orthorhombic SrRhGa4 (Cmcm, no. 63) / DFT-r2SCAN / absorption cross section per particle volume (C_abs/V) for a small sphere immersed in water, 400 to 700 nm 17 μm²/μm³ / absorption cross section per particle volume (C_abs/V) for a small sphere immersed in water, 700 to 1350 nm 3.7 μm²/μm³